First-principles data

amorphous SiO2 with 4.1 OH per nm², etch step (*O)2SiF2 + HF(g) + HF(g) → (*O)SiF3 + *OH + HF(g) (HF breaking the Si-O back bond, with a second HF as the proton's relay), at a site where one Si atom starts bonded to F at 1.58, F at 1.58, O at 1.59, O at 1.61 Å, 1.45 nm² cell / rev-vdW-DF2//r2SCAN+rVV10 (remark: not checked against measurements; a better way to the gas may need less; one patch of a glass that a learned potential made; one site of one small amorphous model; the reference surface relaxed to a lower form; the surface is metastable, as it has a lower form) / desorption energy of the product molecule: 0.68 eV